Calculations on the (14-50) surface of barium hexafluorostannate (BaSnF<sub>6</sub>) (No. 148) (F (out of BaSnF<sub>2</sub>) termination above half a plane of F, half a plane of F, BaSnF (out of BaSnF<sub>2</sub>) and 2 F) with r2SCAN yield an energy of occupied surface states above the valence band maximum of 0.61 eV and a direction-averaged surface stress (tensile positive) of 0.6 N/m.